DFT results

DFT-r2SCAN run on Sr2O(CN2) in Pnma, No. 62 finished: mass per unit volume = 3.77 g/cc, formation energy with respect to competing phases = 64 meV/atom, E_coh = 5.52 eV per atom
DFT-r2SCAN run on SrCaNb2O7 in Cmcm, No. 63 finished: mass per unit volume = 4.67 g/cc, E_coh = 6.49 eV per atom
DFT-r2SCAN run on K3AuSn4 in Pmmn, No. 59 finished: mass per unit volume = 4.41 g/cc, formation energy with respect to competing phases = -41 meV/atom, E_coh = 2.74 eV per atom
DFT-r2SCAN run on AlHfN2 in P4/mmm, No. 123 finished: mass per unit volume = 9.27 g/cc, formation energy with respect to competing phases = 474 meV/atom, E_coh = 6.18 eV per atom, total DOS at the Fermi energy = 0.20 per eV per atom